We ran DFT (r2SCAN) on Fe2TiGe [P4/mmm] and found that its perceptual lightness L* is 78, its CIE 1976 a* coordinate is 1, its yellowness (b*) is 2 and its C* is 2.

When Y3Pd2In [P4/mmm] is calculated with DFT (r2SCAN), the perceptual lightness L* is 76, the CIE 1976 a* coordinate is -3, the yellowness (b*) is 10 and the C* is 10.

When lanthanum nickel gallium arsenide (La2Ni4GaAs3) [P-4m2] is calculated with DFT (r2SCAN), the perceptual lightness L* is 73, the CIE 1976 a* coordinate is -1, the yellowness (b*) is 4 and the C* is 4.

When strontium indium germanide (Sr3In9Ge2) [Immm] is calculated with DFT (r2SCAN), the perceptual lightness L* is 83, the CIE 1976 a* coordinate is 1, the yellowness (b*) is -3 and the C* is 3.

When the Nb-Ru-Pt compound Nb14RuPt [Cmmm] is calculated with DFT (r2SCAN), the perceptual lightness L* is 84, the CIE 1976 a* coordinate is 0.00, the yellowness (b*) is 5 and the C* is 5.

When the Ba-Zn-Sn compound BaZn2Sn2 [P4/nmm] is calculated with DFT (r2SCAN), the perceptual lightness L* is 79, the CIE 1976 a* coordinate is -2, the yellowness (b*) is -3 and the C* is 3.

When Mg2Rh5SiB2 [P4/mbm] is calculated with DFT (r2SCAN), the perceptual lightness L* is 74, the CIE 1976 a* coordinate is -2, the yellowness (b*) is 6 and the C* is 6.

When calcium silver indium sulfide (CaAg2InS4) [I-42m] is calculated with DFT (r2SCAN), the perceptual lightness L* is 51, the CIE 1976 a* coordinate is 1, the yellowness (b*) is -12 and the C* is 12.

We ran DFT (r2SCAN) on Hf3CTe [Cmcm] and found that its perceptual lightness L* is 75, its CIE 1976 a* coordinate is -1, its yellowness (b*) is 8 and its C* is 8.

When lanthanum ruthenium hydride (LaRuH5) [P2_1/m] is calculated with DFT (r2SCAN), the perceptual lightness L* is 59, the CIE 1976 a* coordinate is -1, the yellowness (b*) is -5 and the C* is 5.

We ran DFT (r2SCAN) on Mg14GaSi [Amm2] and found that its perceptual lightness L* is 94, its CIE 1976 a* coordinate is 0.00, its yellowness (b*) is 0.00 and its C* is 0.00.

When CuInZrTe2Se [Cmcm] is calculated with r2SCAN+rVV10, the perceptual lightness L* is 74, the CIE 1976 a* coordinate is 2, the yellowness (b*) is 0.00 and the C* is 2.